cubic Y2O3 [Ia-3], N(O)-F(O) associate by r2SCAN → E_rel (lowest found at r = 3.93 Å, q = 0, zero at the nearest pair) 0.09 eV, E_rel (lowest found at r = 4.24 Å, q = 0, zero at the nearest pair) 0.04 eV, E_rel (lowest found at r = 4.55 Å, q = 0, zero at the nearest pair) 0.03 eV, E_rel (lowest found at r = 4.57 Å, q = 0, zero at the nearest pair) 0.02 eV, E_rel (lowest found at r = 4.67 Å, q = 0, zero at the nearest pair) 0.15 eV, E_rel (lowest found at r = 4.87 Å, q = 0, zero at the nearest pair) 0.18 eV
tetragonal Ag2InGaS4 [I-4], point defect Si(Ga), in the growth environment that most promotes this defect by r²SCAN with HSE06 band edges → defect formation energy ΔH_D,q (q = +1, E_F = E_V) -0.67 eV, defect formation energy ΔH_D,q (q = 0, E_F = E_V) 1.13 eV
c-Si, B(Si)-B(Si) associate by HSE06 → E_bind (Fermi level at the valence band maximum, energy released on pairing) -0.51 eV, E_bind (Fermi level in the middle of the gap, energy released on pairing) -1.06 eV, E_bind (Fermi level at the conduction band minimum, energy released on pairing) -1.06 eV, E_bind (neutral defects, energy released on pairing) -0.51 eV
cubic Zr3Zn3N [Fd-3m], migration of the zinc interstitial, path: the easiest by r²SCAN on a learned potential's paths → diffusion energy barrier 0.10 eV
hexagonal Ba3Te2O9 [P63/mmc], point defect N(O), 6h position, fractional coordinates 0.86, 0.71, 0.25, optimal growth conditions for forming this defect by r²SCAN with HSE06 band edges → defect formation energy ΔH_D,q (q = +1, E_F = E_V) 3.49 eV, defect formation energy ΔH_D,q (q = 0, E_F = E_V) 4.27 eV, defect formation energy ΔH_D,q (q = -1, E_F = E_V) 6.57 eV
monoclinic Ca2ScSbO6 [P21/c], point defect Sc(Ca) by DD-RSH-CAM → transition level (-/+) above E_v 6.04 eV, transition level (-/+) below E_c 1.45 eV
LiVS2 [P-3m1], (10-11) surface, ending in half a plane of Li over S by r2SCAN → outward relaxation of surface Li atoms relative to the slab center -0.41 Å
CaLaSb4 [Cmmm], (110) surface, ending in CaSb2 over LaSb2 by r²SCAN+rVV10 → E_vac − E_F 3.70 eV
triclinic RbY(SeO3)Cl2 [P-1], (011) facet, top layer Cl, then O, from the bulk band edges by HSE06 → ionisation energy 8.26 eV
monoclinic VS3 [P21/m], (001) facet, top layer 2 S, then V by r²SCAN+rVV10 → local magnetic moment of the topmost V atoms 1.07 μ_B
rock-salt PbTe [Fm-3m], Bi on Pb's site, in the growth that favours it most by r²SCAN+rVV10 with HSE06 band edges → defect formation energy ΔH_D,q (q = +1, E_F = E_V) -0.43 eV, defect formation energy ΔH_D,q (q = 0, E_F = E_V) 0.71 eV
wurtzite AlN, Ga(Al)-C(N) associate by r2SCAN → donor level (0/+) above E_v 0.25 eV, acceptor level (-/0) above E_v 1.20 eV
rhombohedral BaMg(CO3)2 [R-3], point defect H(i) by HSE06 → transition level (-/+) above E_v 3.17 eV, transition level (-/+) below E_c 3.08 eV
ZnInGaO4 [R3m], Rh on Zn's site by HSE06 (remark: further charges may be stable) → triple donor level (2+/3+) above E_v 0.56 eV, triple donor level (2+/3+) below E_c 2.47 eV, double donor level (+/2+) above E_v 1.13 eV, double donor level (+/2+) below E_c 1.90 eV, donor level (0/+) above E_v 2.83 eV, donor level (0/+) below E_c 0.20 eV
triclinic La3Mo4O16F [P-1], point defect Va(F) by r²SCAN with HSE06 band edges (remark: further charges may be stable) → PL band width W(300 K) for hole capture by the 0 state 0.76 eV
cubic double perovskite Ba2CaMoO6, point defect Va(O) by r²SCAN with HSE06 band edges (remark: further charges may be stable; The perfect crystal gains by a distortion that a defect or a carrier set off in another calculation, so it is probably unstable at 0 K, and these numbers are for the undistorted form) → double donor level (+/2+) above E_v 2.63 eV, double donor level (+/2+) below E_c 0.82 eV